Ir on Hf's site in monoclinic HfO2 in P21/c (charge -1, atom: Hf with 7 O at 2.04 to 2.28 Å, 3.6 Å from the defect) was studied in r2SCAN ΔSCF (remark: such values missed their lab check, which had only other elements; the frozen core may make Hf's shifts 10 to 20% too large), where its Hf 4f XPS chemical shift relative to the defect-free host equals -0.45 eV, its initial-state term of ΔEB(Hf 4f) (defective minus perfect crystal) equals -0.40 eV and its final-state contribution to the Hf 4f core-level shift relative to the perfect crystal equals -0.05 eV.